First-principles data

* (101) MnP-type PdGe surface: RPBE surface energy per unit area 0.87 J/m^2
* monoclinic Li₃Ni₄SbO₈ (C2/m, No. 12): r²SCAN+U density 5.60 g cm⁻³, energy relative to competing phases 38 meV/atom
* (101) monoclinic InSn₃Bi surface (P2₁/m, No. 11): r²SCAN+rVV10 surface energy per unit area 0.42 J/m^2
* tetragonal Fe₃Pd₈ (I4/mmm, No. 139): r2SCAN meta-GGA mean surface energy of the equilibrium morphology 1.639 J/m^2, flatness of the equilibrium crystal habit 1.2, elongation of the equilibrium morphology 1, sphericity Ψ of the equilibrium particle shape 0.93, E_f of a 5 nm nanoparticle 0.045 eV atom⁻¹